Calculated properties

Compound  Symmetry  Case  Functional  Remark  Result
intact Al–O bond near the amorphous HfO<sub>2</sub>/amorphous Al<sub>2</sub>O<sub>3</sub> interface  -  1.3 Å into the amorphous Al2O3 from interface 1, total charge 0, reaction: Al-O + H2 → Al-H + H-O  r2SCAN+rVV10  one path at one site in one model; the bonds that change differ from those named; not checked against measurements  energy of the reaction-path starting point relative to the neutral site and H<sub>2</sub> at infinite separation 0.71 eV; apparent activation energy relative to the separated neutral site and gas-phase H<sub>2</sub> 2.03 eV; E<sub>FS</sub> − E(site⁰) − E(H<sub>2</sub>, gas) 1.72 eV
zinc-blende InAs  F-43m  interstitial B  r2SCAN+rVV10 with HSE06 band edges  a charge may not be stable; a lower state may be missing; spin-orbit coupling matters here, and is left out; this method missed its lab check  E(3+/1+) - E<sub>VBM</sub> 0.05 eV; E<sub>CBM</sub> - E(3+/1+) 0.38 eV
BuOH adsorbed on 4H-SiC(0001), with one OH on each top Si atom  -  coverage 1.02 × 10¹⁴ cm⁻², molecular state  RPBE-D3//r2SCAN+rVV10  not checked against measurements; an idealized termination  E<sub>slab</sub>+ads − E<sub>slab</sub> − E<sub>ads</sub>,free -0.53 eV
amorphous In-Ga-Zn-O (In:Ga:Zn = 2:2:1)  -  O atom (bonded to 2 In and 1 Ga; 3.41 Å from the defect) at interstitial H (charge -1; as a hydroxyl; nearest metals Ga at 2.4 Å, Zn at 2.4 Å, Ga at 2.6 Å, In at 2.8 Å and Zn at 2.9 Å)  DFT-r2SCAN  not checked against measurements; a learned potential made the glass; it may ionize in a larger cell; metals trap two of the electrons, and in HSE06 such forms are almost never as stable as charge +1; without the cell's charged background, about 0.2 eV higher per unit of positive charge; with the core hole its sign may differ  ΔE<sub>B</sub>(O 1s, initial state) with respect to the pristine-film O average -0.25 eV; initial-state oxygen 1s core-electron binding energy minus that of the same atom without the defect -0.54 eV
clean Rh(111) surface  -  Si atom (in SiH; bonded to H, and to 3 Rh of the surface) of reacted SiH3 (split into SiH (on Rh) and 2 × H (on Rh)), adsorbed at a surface density of 1.01 × 10¹⁴ per cm²  PBEsol ΔSCF on r2SCAN+rVV10 geometries  not checked against measurements; other products may be lower  Si 2p3/2 BE shift from Si with 4 bonded H neighbors in SiH<sub>4</sub> vapor (WF of the adsorbate-free surface added) -2.58 eV
amorphous SiO<sub>2</sub> with 4.1×10¹⁴ OH/cm²  -  MoF6 adsorbed on a full inhibitor layer of butylphosphonic acid (bound by BuPO3H2 + OH* → PC4H10O3* + H2O; 3.4 per nm²), 1.45 nm² surface unit cell  transition-state theory on rev-vdW-DF2//r2SCAN+rVV10  not checked against measurements; one patch of a glass that a learned potential made; the slab has a lower form; with estimated vibrations  log10 k<sub>des</sub> (k<sub>des</sub> in s⁻¹) for desorption of the intact molecule at 250 °C 13.0
Ge(100)-(2×1) slab fully H-capped at the dimers, one H per dimer atom  -  etch step (*Ge)2(*GeH)GeH + N2O(g) → (*Ge)(*GeH)GeH-O-*Ge + N2(g) (N2O inserting O into the Ge-Ge back bond), surface unit cell of 1.28 nm²  r2SCAN+rVV10  not checked against measurements  pre-reaction adsorption energy, negative for a bound state -0.19 eV
amorphous HfO<sub>2</sub> with 6.7×10¹⁴ OH/cm²  -  reaction O-H* + SiH3Me → O-SiH2Me* + H2 (SiH3Me = methylsilane), 1.19 nm² surface unit cell, gas-phase pressure of 10 Pa  transition-state theory on ωB97M-V//r2SCAN+rVV10  not checked against measurements; one patch of a glass that a learned potential made; other bonds change too  log10 of the desorption rate constant of the gaseous product in s⁻¹ at 250 °C 12.9
amorphous In-Ga-Zn-O (In:Ga:Zn = 1:1:4)  -  Zn atom (bonded to 4 O; 3.78 Å from the defect) at an O vacancy holding one H (charge +1; as H on metal; the missing O was bonded to 1 Ga and 3 Zn; nearest metals Ga at 1.7 Å, Zn at 1.9 Å, Zn at 2.5 Å, Zn at 2.6 Å and Zn at 3.2 Å)  DFT-r2SCAN  not checked against measurements; a learned potential made the glass; includes a lasting rearrangement of the glass; without the cell's charged background, about 0.2 eV higher per unit of positive charge; with the core hole its sign may differ  ΔE<sub>B</sub>(Zn 1s, initial state) with respect to the pristine-film Zn average -0.01 eV; initial-state zinc 1s core-electron binding energy minus that of the same atom without the defect -0.16 eV
tetragonal pentamolybdenum trisilicide  I4/mcm  r2SCAN lattice parameters and atomic positions  LAK + Boltzmann transport with a constant mean free path  not checked against measurements  transverse ordinary magnetoresistance Δρ/ρ<sub>0</sub> (three-axis mean, B × mean free path = 100 T·nm) 2.1 %; transverse ordinary magnetoresistance Δρ/ρ<sub>0</sub> (three-axis mean, B × mean free path = 1000 T·nm) 53 %; orbital Δρ<sub>∥</sub>/ρ<sub>0</sub> averaged over three axes at Bℓ = 100 T·nm 1.0 %; orbital Δρ<sub>∥</sub>/ρ<sub>0</sub> averaged over three axes at Bℓ = 1000 T·nm 16 %
bond scission in adsorbed CHCCHC to give 2 CHC* on Ru(0001)  -  -  RPBE//rev-vdW-DF2  -  E<sub>a</sub> from the adsorbed reactant 1.30 eV
chlorine-passivated (2×1) reconstruction of the silicon (001) surface, outside the reaction site  -  reaction AsH3(g) → AsH2* + H* (dissociative adsorption) at the two atoms of one dimer (bare Si and bare Si), surface cell area 2.36 nm²  HSE06-D3(BJ)//r2SCAN+rVV10  r2SCAN+rVV10 missed its lab check on barriers  activation energy with respect to the adsorbed reactant 0.59 eV; TS energy vs. separated reactants -0.80 eV; reverse activation energy 1.96 eV
bixbyite Y<sub>2</sub>O<sub>3</sub>(111) fluorinated to 3.1 bridge-bonded F atoms nm⁻²  -  surface Y atom (bonded to 5 O; 1.1 Å below the surface's top heavy atom; one of 3 alike)  r2SCAN ΔSCF on r2SCAN+rVV10 geometries  its lab check passed, but had no case like this; less sure for a transition metal in a compound  Y 3d5/2 chemical shift referenced to the substrate's own Y 3d5/2 line 0.06 eV; initial-state term of ΔE<sub>B</sub>(Y 3d5/2) relative to the substrate line 0.01 eV; Y 3d5/2 XPS shift due to final-state effects, measured from the substrate's own peak 0.05 eV
the gas-phase dissociative ionization e⁻ + C3F6 → CF2CFCF2⁺ + F + 2 e⁻  -  parent molecule: hexafluoropropene  B2GP-PLYP-D3(BJ)//ωB97X-D3(BJ)  this method's mean absolute error is over its lab check's limit  thermodynamic threshold energy at 0 K 12.73 eV
wurtzite GaN  P63mc  vacancy of Ga next to interstitial H, net spin 1 μB at charge +1 and 2 μB at charge 0  DD-r2SCAN  the spin is unsure; may be a broken-symmetry spin state  configuration coordinate displacement ΔQ for the +1/0 transition 1.96 amu^½ Å; largest atomic displacement between the +1 and 0 charge states 0.21 Å
Cu<sub>2</sub>O(100) with 5.6×10¹⁴ cm⁻² bridging OH (copper native oxide model)  -  reaction Ru(PhEt)(Et-chd) → Ru(PhEt)* + Et-chd (Ru(PhEt)(Et-chd) = (1-ethyl-1,4-cyclohexadiene)(ethylbenzene)ruthenium), 1.43 nm² surface unit cell, gas-phase pressure of 10 Pa  transition-state theory on optB88-vdW//r2SCAN+rVV10  r2SCAN+rVV10 missed its lab check on sticking probabilities; a higher saddle may lie on the way; a lower path may exist; with estimated vibrations  log10 of the reaction probability per surface collision at 250 °C -18.2
amorphous InGaZnO<sub>4</sub> generated with a cooling rate of 3 K/ps  -  Zn atom (neighbours O at 1.90, 1.90, 2.04 and 2.13 Å; nearest metal Ga at 2.91 Å), pristine, quenched model 5  HSE06 ΔSCF on r2SCAN geometries  not checked against measurements; a learned potential made the glass  Zn 2p BE shift vs. mean Zn BE of the defect-free film 0.09 eV
the aqueous oxidation of the Si-H bond of Si(AsH2)(SiH3)(OH)-H (a cluster model of silicon with arsenic) by H2O2  -  3 further explicit waters, etchant at 1 mol/L, multistep oxidation  ωB97M-V/C-PCM//B3LYP-D4  this method missed its lab check; in ωB97M-V/SMD it lies below a neighboring minimum, so is no barrier from that side  Gibbs energy of activation for TS1 measured from the separated reactants (Si-O formation and H transfer, 25 °C) 68.0 kJ mol⁻¹
MoF + NH<sub>2</sub> dissociation channel of the isolated MoF(NH<sub>2</sub>) molecule  -  -  CCSD(T)//ωB97X-D3(BJ)  not checked against measurements  bond strength (BDE, 0 K) 3.56 eV
beta-Si3N4  P63/m  Ta on Si's site, net spin 1 μB at charge -2 and 0 μB at charge -3  DFT-HSE06  such values missed their lab check  Franck–Condon energy E<sub>FC</sub> in final charge state -2, from the ground-state geometry of initial charge state -3 1.63 eV; Franck–Condon energy E<sub>FC</sub> in final charge state -3, from the ground-state geometry of initial charge state -2 1.34 eV
the aqueous cleavage of the Si-Si bond of SiH2(OH)-SiH(SiH3)2 (a cluster model of silicon) by HF  -  3 further explicit waters, etchant at 1 mol/L, associative path  ωB97M-V/SMD//B3LYP-D4  this method missed its lab check  product complex (PC) electronic energy relative to infinitely separated reactants -141.9 kJ mol⁻¹
reaction Al(CH3)3* → Al(CH3)2* + CH3* on Al/Ni-terminated NiAl(110) precovered with 5.3 CH3 per nm²  -  0.94 nm² surface supercell  harmonic transition-state theory on r2SCAN+rVV10//rev-vdW-DF2  the same calculation in rev-vdW-DF2 missed its lab check on clean surfaces' barriers; the saddle has no imaginary mode on a rigid slab; may be too fast, as any rise to the separated fragments isn't counted  decadic logarithm of the forward rate coefficient in s⁻¹ at 200 °C 10.7; decadic logarithm of the forward rate coefficient in s⁻¹ at 300 °C 11.0; decadic logarithm of the forward rate coefficient in s⁻¹ at 400 °C 11.2; log₁₀ of the reaction probability per gas-surface collision at 300 °C, without blocking by the layer 0.0
copper  Fm-3m  non-close-packed step running along [11-2] on the (111) surface, one atomic layer in height, derived from (132) without reconstruction, steps separated by terraces of width 5.0 Å  DFT-PBEsol  -  decrease in step formation energy per step period upon structural relaxation 79 meV; number of missing neighbors within 3.03 Å per step period, in excess of those of the terraces 4; unit cell length along the step edge 4.37 Å; step height h 2.06 Å
wurtzite AlN doped with La (16.7% of all cation sites), with the dopants filling adjacent c-planes in sequence  -  no applied stress or strain, Al<sub>40</sub>La<sub>8</sub>N<sub>48</sub> cell, mono-domain  DFT-r2SCAN  not checked against measurements  33 component of the piezoelectric stress tensor e 1.22 C m⁻²; 31 component of the piezoelectric stress tensor e -0.47 C m⁻²; 15 component of the piezoelectric stress tensor e -0.71 C m⁻²; e31,f piezoelectric coefficient of a substrate-clamped film -0.91 C m⁻²